We ran HSE06-D3(BJ)//r2SCAN+rVV10 on the etch step Br2(g) → Br (on 1 O) + Br (on 2 Zr), with the surface's O-Zr and Zr-O formed, and O-Zr and Zr-O parted (Br2 breaking its Br-Br bond) on clean (001)-oriented slab of monoclinic ZrO2 (1.07 nm² cell) (remark: not checked against measurements; a higher saddle may lie on the way; the saddle covers only a later part of the step; the saddle covers only part of the step; the saddle may be that of another motion; the surface is metastable, as it has a lower form) and found that its energy barrier for the back reaction is 0.18 eV.
When N on O's site near the interface of amorphous SiO2 on amorphous InGaZnO4 (2.5 Å into the amorphous InGaZnO4 from interface 1, at a site bonded to 1 Ga + 1 In + 1 Zn) is calculated with DFT-HSE06 (remark: one site in one model; a nearby site is lower; a lower state of another sort isn't counted; includes a wider rearrangement of the stack; not converged with the cell's size; an unsure charge correction; this method missed its lab check), the effective correlation energy U_eff at charge state +3 is -0.57 eV.
When a freestanding 0.44-nm-thick (100)-oriented thin film of cubic OsSi (Pm-3m, cubic) (3 atomic layers, both faces Si-terminated, 300 K, current along [011]) is calculated with PBEsol on rescaled r2SCAN geometries (remark: not checked against measurements), the ballistic-limit G/W (chemical potential shift Δμ = -0.2 eV) is 5.18 G₀/nm, the ballistic-limit G/W (chemical potential shift Δμ = -0.1 eV) is 4.47 G₀/nm, the ballistic-limit G/W (chemical potential shift Δμ = +0.1 eV) is 5.20 G₀/nm and the ballistic-limit G/W (chemical potential shift Δμ = +0.2 eV) is 5.15 G₀/nm.
When Mg-doped m-Hf0.25Zr0.75O2 (P21/c), 3.12 cat% Mg, with 1.56% compensating O vacancies (stress-free, one quasi-random Zr24Hf7MgO63 cell) is calculated with DFT (LDA) (remark: not checked against measurements), the minimum pseudocubic lattice parameter is 5.082 Å, the bpc (apc ≤ bpc ≤ cpc) is 5.161 Å and the length of the longest pseudocubic cell edge is 5.236 Å.
When the reaction CH3CHCHC* → CH3CCHC* + H* on Al/Ru-terminated RuAl(110) is calculated with harmonic transition-state theory on r2SCAN+rVV10//rev-vdW-DF2 (remark: the same calculation in rev-vdW-DF2 missed its lab check on barriers; the slab's lower magnetic state isn't used), the log10 kf(200 °C) in s⁻¹ is 7.1, the log10 kf(300 °C) in s⁻¹ is 8.0, the log10 kf(400 °C) in s⁻¹ is 8.7 and the log10 of the reverse rate constant in s⁻¹ at 300 °C, per site at unit coverages is 6.3.
When interstitial H in the near-interface region of a pseudomorphic In0.5Ga0.5As/InP(001) heterostructure (1.1 Å into the InP from interface 1, bonded to 1 P at charge +1, bonded to 2 In at charge -1, Fermi level at the VBM of In0.5Ga0.5As, against H2 molecules) is calculated with HISS (remark: one site in one model; its depth differs with its charge; not checked against measurements), the E_form(q = +1) is 0.39 eV.
When the gas-phase protolysis SiH2Cl2 + CH3CH2OH → SiHCl2OCH2CH3 + H2 is calculated with r2SCAN-D4//ωB97X-D3(BJ), the ΔH of reaction at 298 K is -115.6 kJ/mol.
We ran r2SCAN+rVV10 on the etch step CCl4(g) → CCl3 (on 2 Ga) + Cl (on 1 Ga), where the CCl3 is held only through its Cl, with no bond from its C to the surface (CCl4 breaking its C-Cl bond) on GaN(10-10) (clean surface) (0.99 nm² cell) (remark: not checked against measurements; a far lower form of the product probably exists; the path was followed in a higher electronic state) and found that its reaction energy ΔEr (product relative to isolated reactants) is -0.94 eV.
We ran DD-RSH-CAM on a F interstitial in cubic Zn4SeS3 (P-43m, cubic) (an ordered alloy) and found that its shortest F–Zn bond length, q = +1 is 1.92 Å and its shortest F–Zn bond length, q = -1 is 2.14 Å.
When aqueous [Ce(C8H4O4)(H2O)8]⁺ (tricapped trigonal prismatic, doublet, ligand bound by 1 carboxyl O; ligand, in any protonation state: phthalate) is calculated with B3LYP-D4/C-PCM with no outer waters, the length of the bond between Ce and the carboxyl O of the ligand is 2.439 Å, the distance from Ce to the nearest coordinated water oxygen is 2.587 Å and the greatest cerium–oxygen bond length to an aqua ligand is 2.688 Å.
When an ordered monolayer of the carboxylic acid C8H8O2 (R-COOH → RCOO* + H*, R = benzyl, H* on a surface anion) on wurtzite ZnO, clean (10-10) surface (2.39 molecules per nm², 2 per cell) is calculated with rev-vdW-DF2 (remark: this kind of calculation missed its lab check), the d_SAM (top uncoated-surface atom to top adsorbate atom, excl. H) is 4.5 Å.
We ran LAK ΔSCF on r2SCAN geometries on a Ga atom (neighbours O at 1.79, 1.83, 1.84 and 1.86 Å; nearest metal Ga at 2.71 Å; 2.2 Å from the defect) at an O vacancy (charge +2; the missing O was bonded to 1 In and 2 Ga; nearest metals Ga at 2.2 Å, Ga at 2.4 Å, Ga at 2.8 Å, Ga at 2.8 Å and In at 2.9 Å) in amorphous In-Ga oxide (In:Ga = 1:5) (remark: not checked against measurements; a learned potential made the glass; without the cell's charged background, about 0.2 eV higher per unit of positive charge) and found that its gallium 2p core-level binding energy minus its mean value in the film without defects is 0.09 eV.
When the outward N diffusion step at the RhAl(110) surface terminated by Al and Rh (the most weakly bound atom of an adsorbed layer of 5.3 N atoms/nm² (4 per cell), with the others left on the surface, from its most stable site 2.15 to 4.3 Å deep to that up to 2.15 Å deep) is calculated with RPBE on rescaled rev-vdW-DF2 geometries (remark: not checked against measurements; not the effective barrier, as the route passes a lower minimum that would trap the atom), the transition-state energy relative to the initial state, excluding zero-point energy is 0.74 eV.
We ran DFT-HSE06 on S replacing O adjacent to Be replacing Ga in beta-Ga2O3 (charge 0, spin 1/2, on the Ga site with 4 O at a mean 1.84 Å and the O site with 3 Ga at a mean 1.91 Å, about Cs symmetry, nucleus: Ga with 4 O at 1.83 to 1.87 Å, 3.25 Å from the atom with the most spin, mean of 2 alike) (remark: this charge is never the stable one; the isotropic part lacks core polarization) and found that its ⁶⁹Ga isotropic hyperfine coupling is -12.3 MHz and its b(⁶⁹Ga) (axial hf term, A∥ = a + 2b) is 0.31 MHz.
When a freestanding 1.83-nm-thick (001)-oriented thin film of orthorhombic ZrSi2 (Cmcm, orthorhombic) (10 atomic layers, 300 K, current along [1-10]) is calculated with PBEsol on rescaled r2SCAN geometries (remark: not checked against measurements), the Sharvin conductance per unit width is 4.31 G₀/nm, the area-normalized ballistic conductance is 0.184 ×10¹⁵ S/m², the ballistic conductance per area normalized to the bulk value is 0.760 and the bulk-normalized conductivity (CRTA, same τ as bulk) is 0.425.
We ran HISS on a Si dangling bond (backed by two C and one N) with added SH near the interface of nitrided SiO2 on 4H-SiC(11-20) (0.7 Å into the 4H-SiC from interface 2) (remark: one site in one model; shallow levels aren't counted; a lower structure may be missing) and found that its stable charge state across the 4H-SiC band gap is 0.00 e.
We ran harmonic transition-state theory on optB88-vdW//rev-vdW-DF2 on the reaction Sc(MeCp)3* → Sc(cyclo[C(CH2)CHCHCHCH])(MeCp)2* + H* on Al/Sc-terminated Al3Sc(111) precovered with 3.4 C2H5 per nm² (2.03 nm² cell) (remark: the same calculation in rev-vdW-DF2 missed its lab check on clean surfaces' barriers; the surface itself rearranges; the layer rearranges into a higher form than its reference, and a lower one may exist; any barrier to entering the layer is left out; may be too fast, as any rise to the separated fragments isn't counted) and found that its log10 of the reactive sticking coefficient at 300 °C, neglecting site blocking by the layer is -5.9.
We ran optB88-vdW//rev-vdW-DF2 on the reaction Sc(N(CH3)2)3(g) + SiH3CH3(g) → ScSi(s) + 3 CH3NCH2(g) + 5/2 H2(g) + CH4(g) (remark: this method missed its lab check, putting depositions too far uphill) and found that its E_elec(products) − E_elec(reactants) is 2.54 eV, its thermodynamic driving force as ΔG of reaction at 200 °C, each gas at 1 bar is -0.67 eV, its thermodynamic driving force as ΔG of reaction at 300 °C, each gas at 1 bar is -1.24 eV and its thermodynamic driving force as ΔG of reaction at 400 °C, each gas at 1 bar is -1.81 eV.
When Zr replacing La in hexagonal La2O3 (charge 0, spin 1/2, about Cs symmetry, nucleus: Zr with 5 O at 2.06 to 2.17 Å, part of the defect and with the most spin) is calculated with r2SCAN on HSE06 geometries (remark: hardly checked against measurements for such a metal; this charge is never the stable one; the orbital term is left out, and may be large; the isotropic part lacks core polarization; in a test radical the isotropic part was over 25% off the all-electron value), the ⁹¹Zr dipolar hyperfine term T (A∥ = a_iso + 2T) is -5.82 MHz.
We ran HSE06 ΔSCF on r2SCAN+rVV10 geometries on an O atom (bonded to C; one of 4 alike) of intact adsorbed Mo(CO)6 on clean anatase-TiO2(101) slab (coverage 0.86 per nm²) (remark: its lab check passed, but had no case like this) and found that its O 1s binding energy (referenced to the vacuum level of the adsorbate-free surface, calibrated to one measured line) is 539.57 eV and its O 1s binding energy shift relative to the substrate peak is 3.93 eV.
When the aqueous oxidation of the Si-H bond of Si(SiH3)2F-H (a cluster model of silicon) by peracetic acid with HF (3 further explicit waters, etchant at 1 mol/L, its parts already together, multistep oxidation) is calculated with ωB97M-V/C-PCM//B3LYP-D4 (remark: this method missed its lab check; in ωB97M-V/SMD it lies below a neighboring minimum, so is no barrier from that side), the first transition-state free energy with respect to infinitely separated reactants (silicon–oxygen bond formation and hydrogen transfer, 25 °C) is 42.2 kJ/mol.
When a single iron atom on the (110) face of rhodium is calculated with transition-state theory on RPBE with PBEsol's prefactor (remark: the same calculation in r2SCAN+rVV10 missed its lab check on barriers), the hopping rate per path in the second easiest direction at 25 °C is 1e-09 s⁻¹, the hopping rate per path in the second easiest direction at 100 °C is 2.1e-05 s⁻¹, the hopping rate per path in the second easiest direction at 250 °C is 1.7 s⁻¹ and the hopping rate per path in the second easiest direction at 400 °C is 880 s⁻¹.
We ran r2SCAN on HSE06 geometries on an O vacancy adjacent to Zr replacing Hf in monoclinic HfO2 (P21/c, monoclinic) (charge +1, spin 1/2, on the O site with 3 Hf at a mean 2.08 Å, about C1 symmetry, nucleus: Hf with 6 O at 2.03 to 2.22 Å, 3.43 Å from the atom with the most spin) (remark: the isotropic part lacks core polarization) and found that its isotropic hyperfine coupling constant of ¹⁷⁷Hf is 55.6 MHz and its axial part (A∥ − A_iso)/2 of the ¹⁷⁷Hf hyperfine tensor is 8.47 MHz.
We ran DFT-r2SCAN on the 12 non-hydroxyl O atoms (those within 4 Å of the defect) at interstitial H (charge +1; as a hydroxyl; nearest metals Ga at 2.2 Å, Ga at 2.4 Å, Ga at 2.5 Å, In at 2.9 Å and Ga at 3.3 Å) in amorphous In-Ga oxide (In:Ga = 1:2) (remark: not checked against measurements; a learned potential made the glass; without the cell's charged background, about 0.2 eV higher per unit of positive charge) and found that its mean initial-state O 1s core-level shift (CLS) in binding energy vs. the same atoms without the defect is 0.11 eV.
We ran LAK on r2SCAN geometries on an In atom (with a share of the trapped electrons; neighbours O at 2.02, 2.09 and 2.23 Å; nearest metal Ga at 2.69 Å; 1.57 Å from the defect) at an O vacancy holding one H (charge -1; as H on metal; the missing O was bonded to 3 In and 1 Ga; nearest metals In at 1.6 Å, Ga at 1.7 Å, In at 2.4 Å, In at 2.4 Å and Ga at 3.6 Å) in amorphous In-Ga-O with In:Ga = 1:1 (remark: such values missed their lab check, which had only other elements; a learned potential made the glass; metals trap two of the electrons, and in HSE06 such forms are almost never as stable as charge +1) and found that its ¹¹⁵In NQCC (C_Q) is 378 MHz and its quadrupole asymmetry parameter η is 0.78.
We ran DD-r2SCAN on an O vacancy adjacent to Y replacing Zr in HfZrO4 (Pc, monoclinic) (on the O site with 1 Hf + 2 Zr neighbours at a mean 2.11 Å, net spin 1 μB at charge 0 and 0 μB at charge -1, in a metastable form at charge -1) (remark: the pair isn't bound at some charges; the host also self-traps holes; such values missed their lab check) and found that its luminescence band width at 0 K for capture of a hole by the defect with charge -1 is 0.50 eV.
When H⁺ release from aqueous [Mg(HSO4)(H2O)5]⁺ to form dissolved [Mg(SO4)(H2O)5] (ligand, in any protonation state: sulfate) is calculated with r2SCAN-D4/SMD//B3LYP-D4 with no outer waters and a literature proton hydration energy (remark: the same calculation in ωB97M-V/SMD missed its lab check; the method's mean absolute error on like measurements is 4.0 log units), the pK_a at 25 °C is -1.3.
When a single Cu adatom on bare C54-TiSi2(001) (including any reaction with the surface) is calculated with RPBE (remark: the same calculation in r2SCAN+rVV10 missed its lab check; may include a change of the surface itself; it reacts with the surface, and a lower structure may well be missing; the thin slab distorts; the surface is metastable, as it has a lower form), the E_bind vs. free atom (> 0 if bound) is 3.52 eV.
When vacancy-assisted Y migration in cubic Ni3Si (Pm-3m, cubic) (on Ni's site, paired with a vacancy of Ni) is calculated with optB86b-vdW on r2SCAN geometries (remark: the same calculation in r2SCAN missed its lab check), the activation energy of diffusion at a fixed vacancy concentration is 0.53 eV.
We ran DFT-PBEsol on interstitial C at the Σ7 (321)[-111] symmetric tilt grain boundary in bcc W (one C atom per 0.38 nm² of boundary, pulled along its normal at 0 K with the lateral lattice held, 60-site bicrystal 5.5 Å across at its narrowest with boundaries 13 Å apart, strain counted from the clean bicrystal's length, tension positive) (remark: not fully relaxed) and found that its stress along the loading direction at 18% strain is 23.9 GPa.
We ran DFT-HSE06 on Pd replacing Al in corundum (Al2O3) (charge 0, spin 1/2, about C1 symmetry, nucleus: O with 4 Al at 1.83 to 2.01 Å, 4.24 Å from the atom with the most spin) and found that its integrated p spin density inside the atomic PAW sphere is 0.005 electrons.
When Bi on Si's site next to S on Si's site in diamond cubic Si (Fd-3m) (charge 0, spin 1/2, about Cs symmetry) is calculated with r2SCAN on HSE06 geometries (remark: probably depends on the cell's size), the spin population summed over all Bi atoms is 0.01 electrons, the spin population summed over all S atoms is 0.03 electrons and the spin population summed over all Si atoms is 0.96 electrons.